r2SCAN shifted to the HSE06 gap gives Cu₂Ge₃O₈ (space group No. 12) an absorption threshold for vertical transitions at α = 1 μm⁻¹ of 3.80 eV, a calculated offset of the absorption onset above the band gap of 0.05 eV, an absorption threshold for vertical transitions at α = 10 μm⁻¹ of 4.41 eV, a 589 nm absorption coefficient due to k-conserving transitions of 0.00 per μm and an ideal solar cell efficiency for a 0.5 μm thick absorber with direct absorption only of 0.2 %.

r²SCAN predicts that CsRbCu2F8 (space group I-4) has an energy above the hull (EAH) of 57 meV/atom, a cohesion energy of 3.50 eV atom⁻¹ and a D_calc of 4.19 g/cc.

r²SCAN predicts that LaAg₃Al₂ (space group No. 191) has a lightness in the CIE L*a*b* color space of 80, a CIELAB a* of -2, a colour coordinate b* of 14 and a metric chroma C*ab of 14.

GW (G0W0@r2SCAN) predicts that Mg₂Ga₂Te₂S₃ (space group No. 164) has a calculated bandgap energy of 2.50 eV.

r²SCAN gives LaNi₃P₂ (space group No. 12) a magnetic moment of 0.04 μ_B/atom.

r²SCAN gives Li₂Sn₂S₃ (space group No. 12) an electron effective mass along a direction 10° from [101̄] of 0.21 m0, an electron effective mass along a direction 29° from the reciprocal axis c* of 0.39 m0 and an electron effective mass along b of 0.46 m0.

r²SCAN gives Zn₃BeO₄ (space group No. 121) a CBM effective mass of 0.30 m0.

r2SCAN+rVV10 predicts that C14H28CuN2O12S2 (space group P-1) has a number of electrons in occupied 2p states per C atom of 2.9, a carbon 2p band centre (filled states only, valence band top at zero) of -4.19 eV, a number of electrons in occupied 2p states per O atom of 5.0, an oxygen 2p band centre (filled states only, valence band top at zero) of -3.79 eV, a number of electrons in occupied 3p states per S atom of 1.2 and a sulfur 3p band centre (filled states only, valence band top at zero) of -6.45 eV.